crystal	symmetry	case	functional	remark	result
cubic O3Y2	Ia-3	F_O, charge 0, spin 1/2, about C1 symmetry, nucleus: O with 4 Y at 2.21 to 2.29 Å, 4.32 Å from the atom with the most spin	HSE06 hybrid DFT	this charge is never the stable one	integrated p spin density inside the atomic PAW sphere 0.014 electrons
rhombohedral GeTe	-	Mn_Ge, using elemental reference phases for the atomic chemical potentials	rev-vdW-DF2 with HSE06 band edges	not checked against measurements	E_form (EF at midgap) 0.20 eV; preferred defect charge q with the electron chemical potential at mid-gap 0.00 e
Ge(111):H (1 H per top Ge)	-	etch step (*Ge)2GeF2 + HF(g) → (*Ge)GeF3 + *GeH (HF breaking the Ge-Ge back bond; once the site has reacted with 1 HF), cell area 1.25 nm²	transition-state theory on rev-vdW-DF2//r²SCAN+rVV10	r2SCAN+rVV10 missed its lab check on barriers	log10 reaction rate (s⁻¹ per free site, from gas, 1 Torr, 25 °C) -15.7; log10 reaction rate (s⁻¹ per free site, from gas, 1 Torr, 250 °C) -7.8; log10 reaction rate (s⁻¹ per free site, from gas, 1 Torr, 600 °C) -3.4; base-10 logarithm of the first-order rate constant in s⁻¹ for reaction of the adsorbed reactant at 25 °C -12.0; base-10 logarithm of the first-order rate constant in s⁻¹ for reaction of the adsorbed reactant at 250 °C -1.6; base-10 logarithm of the first-order rate constant in s⁻¹ for reaction of the adsorbed reactant at 600 °C 3.9
low-density amorphous InGaZnO4 (5.53 g/cm³)	-	O atom (bonded to 3 Ga; to 3 Ga and 1 Zn without the defect; 2.98 Å from the defect) at interstitial H (charge -1; as H on metal; nearest metals Zn at 1.7 Å, In at 1.9 Å, Ga at 3.1 Å, Ga at 3.4 Å and Zn at 3.4 Å)	r2SCAN meta-GGA	not checked against measurements; a learned potential made the glass; usually not the lowest form at this charge; without the cell's charged background, about 0.2 eV higher per unit of positive charge; with the core hole its sign may differ	initial-state ΔBE(O 1s) vs. the O mean in the defect-free film -0.21 eV; initial-state ΔBE(O 1s) vs. the same atom without the defect -0.26 eV
amorphous hydrogenated silicon nitride (SiN:H) with 20 atomic percent hydrogen (simulation cell Si44N62H26)	-	reaction Si-H + H2O → Si-OH + H2 of one molecule with one Si-H bond, attack at Si bearing 1 H and 3 N, leaving H attached to 1 Si, one 1.47 Å bond chosen as representative	transition-state theory on r²SCAN+rVV10	not checked against measurements; the glass is a bond-switching model; may be several orders of magnitude too high; no tunnelling or back reaction	decadic logarithm of the rate coefficient in s⁻¹ for a molecule in the site neighbouring the bond at 25 °C -23.4; decadic logarithm of the rate in s⁻¹, normalised per bond, with the dissolved molecules in equilibrium with 1 bar of gas at 25 °C -23.4
amorphous mixed oxide of indium, gallium and zinc in the atomic proportions 2:1:1	-	O atom (bonded to 2 In and 1 Ga; 3.69 Å from the defect) at an O vacancy holding one H (charge +1; as H on metal; the missing O was bonded to 1 Ga and 2 Zn; nearest metals Ga at 1.9 Å, Zn at 2.0 Å, Zn at 2.8 Å, Zn at 3.0 Å and Zn at 3.3 Å)	HSE06 on r²SCAN geometries	such values missed their lab check; a learned potential made the glass	C_Q (e²qQ/h) of ¹⁷O 5.10 MHz
atomic Cl adsorbed on fluorinated bixbyite In2O3(111), with 3.4 bridging F per nm²	-	coverage 0.56 per nm²	rev-vdW-DF2//r²SCAN+rVV10	not checked against measurements; the gap nearly closes, so it's sensitive to the cell and method	binding energy to the surface (negative if bound) -1.38 eV; adsorption energy per half Cl2 molecule consumed, free Cl2 as reference 0.04 eV
bare W(110) surface relative to amorphous SiO2 with 4.1 OH nm⁻²	-	initial uptake of tris(dimethylamino)silane after the inhibitor (dimethylamino)trimethylsilane (100 Pa; a full layer wherever it stays), precursor pressure at the surface 10 Pa	transition-state theory on optB88-vdW//r²SCAN+rVV10 (no better than guessing on published processes)	r2SCAN+rVV10 missed its lab check on sticking probabilities; first steps on ideal surfaces, not a film's selectivity; one patch of a glass that a learned potential made; the limits are for a further step that takes 1 s or no time; the slab has a lower form; this approach missed its lab check on selectivity; uptake on SiO2 is rough; uptake on W(110) may be too high	lower bound on the orders of magnitude by which uptake is faster on W(110) than on SiO2 at 150 °C -5.0; lower bound on the orders of magnitude by which uptake is faster on W(110) than on SiO2 at 250 °C -6.6; upper limit of the common logarithm of the uptake rate on W(110) divided by that on SiO2, 150 °C 4.5; upper limit of the common logarithm of the uptake rate on W(110) divided by that on SiO2, 250 °C 3.5